DFT results

Formula, Space group, Case, Method, Remark, Result
rhombohedral ZrLaN2, "R-3m, rhombohedral", -, rev-vdW-DF2, -, DOS within ~0.2 eV of E_F 0.266 states/eV per atom; average band velocity magnitude at E_F 7.398 10⁵ m/s
In2Al3As3Bi2, R3m, -, optB88-vdW, -, DOS within ~0.2 eV of E_F 0.114 states/eV per atom
HfV2Al4, I4/mmm, -, HSE03+SOC, -, DOS within ~0.2 eV of E_F 0.327 states/eV per atom
rhombohedral NbYP2, "R-3m, rhombohedral", -, PBEsol, -, DOS within ~0.2 eV of E_F 0.372 states/eV per atom; average band velocity magnitude at E_F 4.472 10⁵ m/s; G_Hill 77.97 GPa; Young's modulus (Voigt–Reuss–Hill average) 195.7 GPa; single-crystal elastic constant C11 232.8 GPa; single-crystal elastic constant C12 66.44 GPa
hexagonal ZnAg5, "P-6m2, hexagonal", -, optB86b-vdW, -, DOS within ~0.2 eV of E_F 0.294 states/eV per atom
AgSn, Pmma, -, SCAN, -, DOS within ~0.2 eV of E_F 0.300 states/eV per atom; average band velocity magnitude at E_F 11.37 10⁵ m/s
trigonal SnPd3Mg2, "P-3m1, trigonal", -, HSE06, -, DOS within ~0.2 eV of E_F 0.305 states/eV per atom
hexagonal SnHfScN, "P-6m2, hexagonal", -, LDA, -, DOS within ~0.2 eV of E_F 0.354 states/eV per atom
tetragonal Ti2Ge, "I4/mmm, tetragonal", -, vdW-DF-cx, -, DOS within ~0.2 eV of E_F 0.971 states/eV per atom
tetragonal Sn2AgAlSr, "I-4m2, tetragonal", -, HSE06, -, DOS within ~0.2 eV of E_F 0.237 states/eV per atom
cubic ZnNiLu2, "Fm-3m, cubic", -, r2SCAN, -, DOS within ~0.2 eV of E_F 0.512 states/eV per atom; average band velocity magnitude at E_F 5.428 10⁵ m/s; polarization-averaged intraband plasma energy 4.699 eV; ρ × λ (directional average) 13.00 10⁻¹⁶ Ω m²
tetragonal InSe (indium monoselenide), "I4/mmm, tetragonal", -, rVV10, -, DOS within ~0.2 eV of E_F 0.216 states/eV per atom; average band velocity magnitude at E_F 4.735 10⁵ m/s; total energy with respect to the R3m structure 31.00 meV per atom
orthorhombic MoCr3W2, "Amm2, orthorhombic", -, PBEsol+SOC, -, DOS within ~0.2 eV of E_F 0.679 states/eV per atom
CaTaGe, P4/nmm, -, r²SCAN+SOC, -, DOS within ~0.2 eV of E_F 0.478 states/eV per atom
monoclinic In4AuPd2, "C2/m, monoclinic", -, r2SCAN, -, DOS within ~0.2 eV of E_F 0.390 states/eV per atom
tetragonal GaTa8, "I4/mmm, tetragonal", -, PBEsol, -, DOS within ~0.2 eV of E_F 0.970 states/eV per atom; single-crystal elastic constant C11 211.1 GPa; single-crystal elastic constant C12 216.2 GPa; single-crystal elastic constant C13 169.1 GPa; single-crystal elastic constant C33 254.4 GPa; single-crystal elastic constant C44 80.25 GPa
hcp elemental silver, "P6_3/mmc, hexagonal", -1% biaxial strain in the (11-20) plane, LDA, -, DOS within ~0.2 eV of E_F 0.268 states/eV per atom; average band velocity magnitude at E_F 13.76 10⁵ m/s; strain energy per atom 1.873 meV per atom; mean biaxial stress (tension positive) -1.616 GPa
rhombohedral NbS2 (niobium disulphide), "R-3m, rhombohedral", at 0.5 GPa, HSE06+D3(BJ), -, DOS within ~0.2 eV of E_F 0.451 states/eV per atom; average band velocity magnitude at E_F 5.716 10⁵ m/s
cubic MnFeNb2, "Fm-3m, cubic", -, SCAN, -, DOS within ~0.2 eV of E_F 0.650 states/eV per atom; average band velocity magnitude at E_F 3.581 10⁵ m/s; spin polarization near the Fermi level 58.35 %; maximum spin magnetic moment on a single atom 1.789 μB
ZrV2N, P4/nmm, -, MN12-L, -, DOS within ~0.2 eV of E_F 0.825 states/eV per atom
trigonal Al3NPSb, "P3m1, trigonal", -, r2SCAN, doubtful, "DOS within ~0.2 eV of E_F 0.172 states/eV per atom; ħω_p,c 1.874 eV"
hexagonal NiRhMo, "P6_3/mmc, hexagonal", -, LDA, -, DOS within ~0.2 eV of E_F 1.756 states/eV per atom; maximum spin magnetic moment on a single atom 0.000 μB
tetragonal PtCu, "P4/mmm, tetragonal", -, AM05, -, DOS within ~0.2 eV of E_F 1.040 states/eV per atom; average band velocity magnitude at E_F 3.702 10⁵ m/s
tetragonal NiTiLaAs2, "I-4m2, tetragonal", -, r²SCAN-L, -, DOS within ~0.2 eV of E_F 0.984 states/eV per atom